Computed values

Fe4PtPdNi2 in No. 65, external pressure of 10 GPa / DFT-PBEsol / unit cell dimension a: 5.126 Å / lattice parameter b: 10.17 Å / cell parameter along the c axis: 3.558 Å / crystal density: 11.51 g cm⁻³ / mean nearest-neighbour distance: 2.441 Å / shortest Pt–neighbor distance in the first coordination shell: 2.543 Å